Computed values

r2SCAN predicts that a H–vacancy defect pair (H$_\text{i}$–V$_\text{Ga}$) in InGaZnO$_4$ in P2/m, no. 10 (Ga and Zn ordered in rows, charge -2, Cs symmetry, atom: the defect's H, with 1 O as neighbours) has a d(H···O) to the closest acceptor that O–H points towards of 2.07 angstrom, an O···O separation in the O–H···O contact with the nearest acceptor that the bond faces of 2.91 angstrom and a ∠O–H···O (nearest acceptor faced by O–H) of 142 deg.